Compound & Space group & Theory & Result \\
\hline
cubic BaPbO3 & Pm-3m & DFT-HSE06 & computed band gap 0.00 eV \\
trigonal HfSiC$_2$ & P3m1 & PBE0@PBE & computed smallest direct gap 2.284 eV \\
monoclinic ZnMg$_5$O$_6$ & Cm & DFT-PBEsol & energy of formation -2.49 eV per atom \\
tetragonal Zn$_6$MnV & P4/mmm & MACE-MPA-0 (machine-learned potential) & shear modulus (Hill average) 53.84 GPa; Young's modulus (Hill average) 137.7 GPa; elastic constant C11 146.7 GPa; elastic constant C12 81.81 GPa; elastic constant C13 84.09 GPa; elastic constant C33 138.6 GPa \\